DFT (PBE) run on L10 PdNi (remark: doubtful: it includes the strain energy of another functional's geometry) finished: alloy formation energy referenced to the Fm-3m phases of nickel and palladium = 29.07 meV atom⁻¹